[PBEsol+U] orthoferrite EuFeO3 (space group Pnma): electronic permittivity = 6.61, ionic permittivity = 22.6, refractive index = 2.57, birefringence = 0.060, reflectance below the gap = 0.193, electronic polarisability = 8.95 Å³ per formula unit
[r2SCAN] CdZn4Se4S (space group Imm2): electronic permittivity = 6.25, ionic permittivity = 3.25, refractive index = 2.50, birefringence = 0.009, reflectance below the gap = 0.184, electronic polarisability = 35.2 Å³ per formula unit
[r²SCAN+U and HSE06] CrTiF6 (chromium titanium fluoride) (space group C2/m) (remark: has imaginary modes): electronic permittivity = 2.47, refractive index = 1.57, birefringence = 0.044, reflectance below the gap = 0.049, electronic polarisability = 8.27 Å³ per formula unit, highest polar longitudinal frequency = 718 cm-1
[r²SCAN and HSE06] EuH2 (europium hydride) (space group Pnma): electronic permittivity = 5.30, ionic permittivity = 4.98, refractive index = 2.30, birefringence = 0.091, reflectance below the gap = 0.156, electronic polarisability = 5.64 Å³ per formula unit
[r²SCAN+U and HSE06] MgMnO(PO4) (space group Cc): electronic permittivity = 3.43, ionic permittivity = 5.87, refractive index = 1.85, birefringence = 0.274, reflectance below the gap = 0.089, electronic polarisability = 9.31 Å³ per formula unit
[r2SCAN] MgSe2O7 (space group P-1): electronic permittivity = 2.54, ionic permittivity = 2.56, refractive index = 1.59, birefringence = 0.059, reflectance below the gap = 0.053, electronic polarisability = 12.2 Å³ per formula unit
[r2SCAN] Mg2HgS3 (magnesium mercury sulfide) (space group Fdd2): electronic permittivity = 4.86, ionic permittivity = 4.50, refractive index = 2.20, birefringence = 0.013, reflectance below the gap = 0.141, electronic polarisability = 19.1 Å³ per formula unit
[HSE06] B-Nb2O5 (space group C2/c): electronic permittivity = 5.18, refractive index = 2.28, birefringence = 0.250, reflectance below the gap = 0.152, electronic polarisability = 11.7 Å³ per formula unit [experiment: refractive index 2.64 (B, at 632.8 nm)]